First-principles data

| compound | case | theory | remark | IIR lost per cell (one line of equal height) [km/mol] |
|---|---|---|---|---|
| α-cristobalite SiO2(101) surface with 4.9 single silanol groups per nm² | loss peak (mostly the O-H stretch of OH bonded to Si) in the infrared difference spectrum (after less before, reacting groups only, field normal to the surface, 20 cm-1 line width) of the step O-SiMe3* + AlMe2(OiPr) → O-AlMe(OiPr)* + SiMe4 (earlier: SiMe3(NMe2) binds at O-H and loses NMe2 as HNMe2), simulation cell of 1.6 nm² | r2SCAN+rVV10 | not checked against measurements; the product may have lower forms | 29 |
| amorphous Al2O3 surface model (OH coverage = 7.2 nm⁻²) | loss peak (mostly the O-H stretch of hydrogen-bonded OH bonded to three Al) in the infrared difference spectrum (after less before, reacting groups only, field normal to the surface, 20 cm-1 line width) of the step O-H* + HfCl4 → O-HfCl3* + HCl, simulation cell of 1.1 nm² | r2SCAN+rVV10 | not checked against measurements; one small patch, and a learned potential made the glass; other bonds also changed, which the equation doesn't show; the product may have lower forms | 4.1 |